{"compound": "neutral loss of C2H4 on electron ionization of gaseous ZrF4(C2H4) (products: ZrF4⁺ + C2H4 + 2 e⁻)", "method": "r2SCAN-D4//ωB97X-D3(BJ)", "remark": "not checked against measurements", "reaction threshold energy from thermochemistry at 0 K [eV]": 13.79}
{"compound": "the gas-phase dissociative electron attachment e⁻ + TeMe(NCO) → Te(NCO) + CH3⁻", "method": "CCSD(T)//ωB97X-D3(BJ)", "remark": "not checked against measurements", "reaction threshold energy from thermochemistry at 0 K [eV]": 2.18}
{"compound": "electron-impact dissociative attachment of WCl3(OH) gas forming WCl2(OH) and Cl⁻", "method": "B2GP-PLYP-D3(BJ)//ωB97X-D3(BJ)", "remark": "not checked against measurements", "reaction threshold energy from thermochemistry at 0 K [eV]": 0.32}
{"compound": "formation of the CI2⁺/Cl⁻ ion pair in electron collisions with free CClI2 molecules", "method": "B2GP-PLYP-D3(BJ)//ωB97X-D3(BJ)", "remark": "not checked against measurements", "reaction threshold energy from thermochemistry at 0 K [eV]": 7.61}
{"compound": "gas-phase dissociative ionization e⁻ + SnMe2Br → SnMeBr⁺ + CH3 + 2 e⁻", "method": "B2GP-PLYP-D3(BJ)//ωB97X-D3(BJ)", "remark": "not checked against measurements", "reaction threshold energy from thermochemistry at 0 K [eV]": 9.69}
{"compound": "gas-phase DEA reaction BHF2 + e⁻ → BHF⁻ + F", "method": "B2GP-PLYP-D3(BJ)//ωB97X-D3(BJ)", "remark": "not checked against measurements", "reaction threshold energy from thermochemistry at 0 K [eV]": 7.18}
{"compound": "the gas-phase dissociative electron attachment e⁻ + SbF5 → SbF4⁻ + F", "method": "CCSD(T)//ωB97X-D3(BJ)", "remark": "not checked against measurements", "reaction threshold energy from thermochemistry at 0 K [eV]": -0.11}
{"compound": "electron-impact dissociative attachment of FeOCl2 gas forming FeCl2 and O⁻", "method": "r2SCAN-D4//ωB97X-D3(BJ)", "remark": "not checked against measurements", "reaction threshold energy from thermochemistry at 0 K [eV]": 1.76}
{"compound": "the gas-phase dissociative electron attachment e⁻ + NiHI → NiH + I⁻", "method": "B2GP-PLYP-D3(BJ)//ωB97X-D3(BJ)", "remark": "not checked against measurements; spin-contaminated", "reaction threshold energy from thermochemistry at 0 K [eV]": -0.33}
{"compound": "formation of the PdH⁺/H⁻ ion pair in electron collisions with free PdH2 molecules", "method": "B2GP-PLYP-D3(BJ)//ωB97X-D3(BJ)", "remark": "not checked against measurements; a species has a lower, rearranged form", "reaction threshold energy from thermochemistry at 0 K [eV]": 9.16}
{"compound": "the gas-phase dissociative ionization e⁻ + AsH(NH2) → As(NH2)⁺ + H + 2 e⁻", "method": "ωB97M-V//ωB97X-D3(BJ)", "remark": "not checked against measurements", "reaction threshold energy from thermochemistry at 0 K [eV]": 10.34}
{"compound": "gas-phase dissociative ionization e⁻ + Ru(EtCp)Et(CO) → RuEt(CO)⁺ (rearranged) + EtCp + 2 e⁻", "method": "ωB97M-V//ωB97X-D3(BJ)", "remark": "not checked against measurements; a ground state's spin is unsure", "reaction threshold energy from thermochemistry at 0 K [eV]": 11.05}
{"compound": "the gas-phase dissociative ionization e⁻ + SiH2Cl → SiH2⁺ + Cl + 2 e⁻", "method": "ωB97M-V//ωB97X-D3(BJ)", "remark": "not checked against measurements", "reaction threshold energy from thermochemistry at 0 K [eV]": 12.65}
{"compound": "dissociative ionization of gas-phase CH2Br2 by electron impact to give CHBr2⁺ + H + 2e⁻", "method": "r2SCAN-D4//ωB97X-D3(BJ)", "reaction threshold energy from thermochemistry at 0 K [eV]": 12.00}
{"compound": "gas-phase dissociative ionization e⁻ + GeCl2(py) → GeCl(py)⁺ + Cl + 2 e⁻", "system": "py: pyridine", "method": "PBE0-D3(BJ)//ωB97X-D3(BJ)", "remark": "not checked against measurements", "reaction threshold energy from thermochemistry at 0 K [eV]": 9.87}
{"compound": "gas-phase dissociative ionization e⁻ + SiH2(py) → SiH2⁺ + pyridine + 2 e⁻", "system": "py: pyridine", "method": "B2GP-PLYP-D3(BJ)//ωB97X-D3(BJ)", "remark": "not checked against measurements", "reaction threshold energy from thermochemistry at 0 K [eV]": 10.22}
{"compound": "gas-phase dissociative electron attachment e⁻ + SiH2(OtBu) → SiH2 + OtBu⁻", "method": "CCSD(T)//ωB97X-D3(BJ)", "remark": "not checked against measurements", "reaction threshold energy from thermochemistry at 0 K [eV]": 1.91}
{"compound": "gas-phase ion-pair formation e⁻ + SiH(OMe) → SiH⁻ + OCH3⁺ (rearranged) + e⁻", "method": "B2GP-PLYP-D3(BJ)//ωB97X-D3(BJ)", "remark": "not checked against measurements", "reaction threshold energy from thermochemistry at 0 K [eV]": 10.66}
{"compound": "the gas-phase dissociative electron attachment e⁻ + NH2F → NHF + H⁻", "method": "CCSD(T)//ωB97X-D3(BJ)", "remark": "not checked against measurements", "reaction threshold energy from thermochemistry at 0 K [eV]": 3.10}
{"compound": "gas-phase DEA reaction POBr2 + e⁻ → PBr2⁻ + O", "method": "r2SCAN-D4//ωB97X-D3(BJ)", "remark": "not checked against measurements", "reaction threshold energy from thermochemistry at 0 K [eV]": 3.40}
{"compound": "polar dissociation of an isolated AlH(PH3) molecule to AlH⁻ and PH3⁺ by electron impact", "method": "r2SCAN-D4//ωB97X-D3(BJ)", "remark": "not checked against measurements", "reaction threshold energy from thermochemistry at 0 K [eV]": 9.62}
{"compound": "the gas-phase dissociative electron attachment e⁻ + IrFCl3 → IrFCl2⁻ + Cl", "method": "ωB97M-V//ωB97X-D3(BJ)", "remark": "not checked against measurements", "reaction threshold energy from thermochemistry at 0 K [eV]": -1.14}
{"compound": "the gas-phase ion-pair formation e⁻ + ZnMeEt → ZnEt⁺ + CH3⁻ + e⁻", "method": "B2GP-PLYP-D3(BJ)//ωB97X-D3(BJ)", "remark": "not checked against measurements", "reaction threshold energy from thermochemistry at 0 K [eV]": 9.99}
{"compound": "reaction Pt(CO)2(PF3)(g) + e⁻ → Pt(CO)(PF3)⁻(g) + CO(g)", "method": "r2SCAN-D4//ωB97X-D3(BJ)", "remark": "not checked against measurements", "reaction threshold energy from thermochemistry at 0 K [eV]": 0.24}
{"compound": "gas-phase dissociative electron attachment e⁻ + FeCp(CO) → Fe(CO) + Cp⁻", "method": "ωB97M-V//ωB97X-D3(BJ)", "remark": "not checked against measurements; a ground state's spin is unsure", "reaction threshold energy from thermochemistry at 0 K [eV]": 2.34}
{"compound": "dissociative ionization of gas-phase GaBrI by electron impact to give GaBr⁺ + I + 2e⁻", "method": "B2GP-PLYP-D3(BJ)//ωB97X-D3(BJ)", "remark": "not checked against measurements", "reaction threshold energy from thermochemistry at 0 K [eV]": 10.54}
{"compound": "gas-phase dissociative electron attachment e⁻ + GaMe(Me-amd) → GaMe + Me-amd⁻", "system": "Me-amd: N,N'-dimethylacetamidinato", "method": "ωB97M-V//ωB97X-D3(BJ)", "remark": "not checked against measurements", "reaction threshold energy from thermochemistry at 0 K [eV]": 0.50}
{"compound": "loss of a neutral Ga atom on electron ionization of gaseous Ga(OH) to leave OH⁺ and 2 free electrons", "method": "ωB97M-V//ωB97X-D3(BJ)", "remark": "not checked against measurements", "reaction threshold energy from thermochemistry at 0 K [eV]": 17.63}
{"compound": "gas-phase dissociative electron attachment e⁻ + MgEt(OH) → Mg(OH) + C2H5⁻", "method": "ωB97M-V//ωB97X-D3(BJ)", "remark": "not checked against measurements", "reaction threshold energy from thermochemistry at 0 K [eV]": 2.75}
{"compound": "gas-phase dissociative ionization e⁻ + AuMe(NH3) → Au(NH3) + CH3⁺ + 2 e⁻", "method": "r2SCAN-D4//ωB97X-D3(BJ)", "remark": "not checked against measurements", "reaction threshold energy from thermochemistry at 0 K [eV]": 13.40}
{"compound": "electron-impact dissociative attachment of SiH2Br gas forming SiHBr and H⁻", "method": "r2SCAN-D4//ωB97X-D3(BJ)", "remark": "not checked against measurements", "reaction threshold energy from thermochemistry at 0 K [eV]": 2.05}
{"compound": "electron-impact dissociative attachment of ZnFCl gas forming ZnCl and F⁻", "method": "CCSD(T)//ωB97X-D3(BJ)", "remark": "not checked against measurements", "reaction threshold energy from thermochemistry at 0 K [eV]": 1.94}